Calculated properties

Rh(acac)(CO)2* → Rh(CO)2* + acac* on Rh(111) with 5.1 C2H5 nm⁻² preadsorbed, 1.57 nm² cell, acac: acetylacetonate by rev-vdW-DF2 (remark: this method missed its lab check on clean surfaces' barriers; the barrier may be too high, as the path starts above the reactants' lowest state; a lower path may have been missed) => activation barrier from the adsorbed reactant 2.28 eV, energy of the transition state relative to the gas-phase reactant 0.62 eV